Simulation summary

Within BEEF-vdW on rev-vdW-DF2 geometries, an ordered monolayer of the sulfonic acid C12H26O3S (R-SO3H → RSO3* + H*, R = dodecyl, H* on a surface anion) on bare rutile SnO2(110) (molecular coverage 3.11 nm⁻², 2 per periodic cell) (remark: this kind of calculation missed its lab check; sensitive to the slab's thickness; such changes were mostly too negative) is found to have a work function change upon coating (vacuum level shift, no band bending) of -1.42 eV. An ordered monolayer of the phosphonic acid C12H24F3O3P (R-PO(OH)2 → RPO3H* + ½ H2, R = 12,12,12-trifluorododecyl) on bare (110)-oriented RuAl surface (molecular coverage 3.99 nm⁻², 1 per periodic cell) was studied in rev-vdW-DF2 (remark: this kind of calculation missed its lab check; r2SCAN+rVV10's magnetism here may be an artefact; such changes were mostly too negative), where its change in work function after coating (Δφ) equals -0.25 eV.